Calculated properties

Compound, Case, Theory, Remark, Result
H transfer to the surface (SiH3Cl* → SiH2Cl* + H*) on the Si-terminated (112) slab of tetragonal MoSi2 with a preadsorbed Cl layer of 8.1 atoms nm⁻², periodic surface cell of 1.24 square nanometres, rev-vdW-DF2, "this method missed its lab check on clean surfaces' barriers; the surface itself rearranges; the layer has a lower arrangement that the search missed; the layer rearranges into a higher form than its reference, and a lower one may exist; may include a further rebuilding of the surface", activation barrier from the adsorbed reactant 1.76 eV
reaction Cu(cod)* → Cu(cyclo[CH2CH2CHCHCH2CHCHCH])* + H* on Al/Cu-terminated η2-CuAl(001) (axes b < c < a), "cod: 1,5-cyclooctadiene", RPBE//rev-vdW-DF2, "the barrier may be too low, as DFT didn't follow the whole path", activation barrier from the adsorbed reactant 1.06 eV
the reaction SiH3CH3* → SiH2CH3* + H* on Si-terminated tetragonal WSi2(112) precovered with 4.8 CH3 per nm², 1.24 nm² cell, RPBE//rev-vdW-DF2, "the surface itself rearranges; the layer rearranges into a higher form than its reference, and a lower one may exist; the barrier may be too low, as DFT didn't follow the whole path; DFT didn't follow the whole path; the reactant is unbound in this method, so this means little", activation barrier from the adsorbed reactant 1.76 eV
the reaction Al(N(CH3)2)* → Al* + N(CH3)2* on Al-terminated NiAl(100), -, RPBE//rev-vdW-DF2, -, activation barrier from the adsorbed reactant 0.76 eV
reaction MoCp(CO)2* → Mo(CO)2* + (Cp)* on Mo(110) precovered with 11.4 O per nm², periodic surface cell of 1.75 square nanometres, r²SCAN+rVV10//rev-vdW-DF2, "the same calculation in rev-vdW-DF2 missed its lab check on clean surfaces' barriers; the layer has a lower arrangement that the search missed; the barrier may be far too high, as the path may not begin at the reactant's lowest pose; the surface itself rearranges; the layer rearranges into a higher form than its reference, and a lower one may exist; the saddle is mainly another motion than the bond's breaking", activation barrier from the adsorbed reactant 3.40 eV
Rh(acac)3* → Rh(acac)2* + acac* on B-precovered Rh(211) (11.2 B/nm²), "1.78 nm² cell, acac: acetylacetonate", r²SCAN+rVV10//rev-vdW-DF2, the same calculation in rev-vdW-DF2 missed its lab check on clean surfaces' barriers; the surface itself rearranges; the energy of spin polarization is rev-vdW-DF2's; DFT didn't follow the whole path; the slab's lower magnetic state isn't used, activation barrier from the adsorbed reactant 1.31 eV
reaction Ir(MeCp)(chd)* → Ir(chd)* + (MeCp)* on Ir(100), "chd: 1,3-cyclohexadiene", rev-vdW-DF2, "this method missed its lab check; an adsorbate's ring lies on the surface, and has nearly left its metal", activation barrier from the adsorbed reactant 0.67 eV
CH3CH2I* → CH3CHI* + H* on Ru(0001) at a p-cymene precoverage of 0.6 nm⁻², "1.59 nm² cell, cymene: p-cymene", r²SCAN+rVV10//rev-vdW-DF2, "the same calculation in rev-vdW-DF2 missed its lab check on clean surfaces' barriers; only an estimate, as no saddle converged; further bonds break past the saddle; the top lies below the separated reactants or products", activation barrier from the adsorbed reactant 0.39 eV; reverse activation barrier from the separately adsorbed products -1.13 eV
reaction Ti(N(CH3)2)2Cl2* → Ti(N(CH3)2)Cl2* + N(CH3)2* on Al-terminated γ-TiAl(110) precovered with 7.3 Cl per nm², periodic surface cell of 1.37 square nanometres, r²SCAN+rVV10//rev-vdW-DF2, "the same calculation in rev-vdW-DF2 missed its lab check on clean surfaces' barriers; the surface itself rearranges; the layer rearranges into a lower form than its reference; the layer has a lower arrangement that the search missed; counts from the reactant's rearranged layer; the top may be too high, as its layer is in a higher form than the reactant's; the search may have missed a lower arrangement of the layer; may include a further rebuilding of the surface; the layer is metastable; the slab's lower magnetic state isn't used", activation barrier from the adsorbed reactant 0.84 eV
reaction Si3H8* → SiH3SiH2* + SiH3* on Si-terminated PtSi(011) (axes b < a < c) precovered with 6.3 Cl per nm², periodic surface cell of 1.58 square nanometres, optB88-vdW//rev-vdW-DF2, the same calculation in rev-vdW-DF2 missed its lab check on clean surfaces' barriers, activation barrier from the adsorbed reactant 1.94 eV; energy of the transition state relative to the gas-phase reactant 1.42 eV
Si2Cl6* → SiCl2SiCl3* + Cl* step on Si-terminated Mo3Si(110) at a PF3 precoverage of 3.0 nm⁻², periodic surface cell of 1.35 square nanometres, rev-vdW-DF2, "this method missed its lab check on clean surfaces' barriers; the layer rearranges into a higher form than its reference, and a lower one may exist", activation barrier from the adsorbed reactant 0.35 eV
the reaction Co(acac)2* → Co(CH3C(O)CHC(CH2)O)(acac)* + H* on Si-terminated CoSi2(111) precovered with 4.0 CH3 per nm², "1.49 nm² cell, acac: acetylacetonate", rev-vdW-DF2, this method missed its lab check on clean surfaces' barriers; the surface itself rearranges, activation barrier from the adsorbed reactant 0.52 eV; energy of the transition state relative to the gas-phase reactant -1.07 eV
decomposition of AlH(CH3)2* to AlH(CH3)* + CH3* on the (110) face of CoAl terminated by both aluminum and cobalt and carrying 14.3 Al adatoms per square nanometer, periodic surface cell of 0.91 square nanometres, optB88-vdW//rev-vdW-DF2, the same calculation in rev-vdW-DF2 missed its lab check on clean surfaces' barriers; it may split as it lands, activation barrier from the adsorbed reactant 0.15 eV
reaction Al(CH3)2ClF* → Al(CH3)ClF* + CH3* on Al-terminated D0₂₃-ZrAl3(110), -, rev-vdW-DF2, this method missed its lab check, activation barrier from the adsorbed reactant 0.87 eV
reaction ScCp2Cl* → ScCp2* + Cl* on Al/Sc-terminated Al3Sc(111) precovered with 2.5 (Cp) per nm², periodic surface cell of 2.03 square nanometres, rev-vdW-DF2, this method missed its lab check on clean surfaces' barriers; an adsorbed state may be short-lived; the surface itself rearranges, activation barrier from the adsorbed reactant 0.83 eV
the reaction Si2Cl6* → SiCl2SiCl3* + Cl* on Si-terminated C54-TiSi2(111) precovered with 8.8 Cl per nm², 1.36 nm² cell, RPBE//rev-vdW-DF2, "the surface itself rearranges; the layer rearranges into a lower form than its reference; the layer has a lower arrangement that the search missed; counts from the reactant's rearranged layer; the search may have missed a lower arrangement of the layer; may include a further rebuilding of the surface; the reactant is unbound in this method, so this means little", activation barrier from the adsorbed reactant 3.07 eV
the reaction Co(cyclo[C(CHCH3)CHCHCHCH])(EtCp)* → Co(EtCp)* + cyclo[C(CHCH3)CHCHCHCH]* on Co(0001), -, rev-vdW-DF2, "this method missed its lab check; an adsorbate's ring lies on the surface, and has nearly left its metal", activation barrier from the adsorbed reactant 1.04 eV
reaction Ru(acac)2(CO)2* → Ru(acac)2(CO)* + CO* on Ru/Si-terminated CsCl-type RuSi(110), acac: acetylacetonate, optB88-vdW//rev-vdW-DF2, the same calculation in rev-vdW-DF2 missed its lab check, activation barrier from the adsorbed reactant 0.35 eV
CHC(O)CHCC(ads) → CHCCHCC(ads) + O(ads) on RuAl(110) with mixed Al/Ru termination, -, RPBE//rev-vdW-DF2, -, activation barrier from the adsorbed reactant 0.70 eV
CH3CH2CH3(ads) → CH3CHCH3(ads) + H(ads) on the W(110) surface, -, RPBE//rev-vdW-DF2, "the reactant is unbound in this method, so this means little", activation barrier from the adsorbed reactant 0.86 eV
reaction Al(C2H5)2(EtCp)* → Al(C2H5)2* + (EtCp)* on Al/Ir-terminated IrAl(110), -, r²SCAN+rVV10//rev-vdW-DF2, "the same calculation in rev-vdW-DF2 missed its lab check; an adsorbate's ring lies on the surface, and has nearly left its metal", activation barrier from the adsorbed reactant 0.81 eV
the reaction Ta(CH3OH)(CH3O)3(NH)* → Ta(CH3O)3(NH)* + CH3OH* on N-terminated ε-TaN(10-11), -, rev-vdW-DF2, this method missed its lab check, activation barrier from the adsorbed reactant 0.29 eV
the reaction TaBr* → Ta* + Br* on Si-terminated TaSi2(10-12) precovered with 3.9 Cl per nm², 1.53 nm² cell, r²SCAN+rVV10//rev-vdW-DF2, "the same calculation in rev-vdW-DF2 missed its lab check on clean surfaces' barriers; the layer rearranges into a higher form than its reference, and a lower one may exist; only an estimate, as no saddle converged", activation barrier from the adsorbed reactant 2.14 eV
the reaction Rh(CH2CHCH2)(CO)2* → Rh(CH2CHCH2)(CO)* + CO* on Al/Rh-terminated RhAl(110) precovered with 2.0 CH3CH(CH2)CH3 per nm², 1.01 nm² cell, RPBE//rev-vdW-DF2, "the layer rearranges into a higher form than its reference, and a lower one may exist; the top lies below the separated reactants or products", "activation barrier from the adsorbed reactant -0.13 eV; energy of the transition state relative to the gas-phase reactant -0.98 eV; energy of the transition state less that on the clean surface, both relative to the gas 0.29 eV"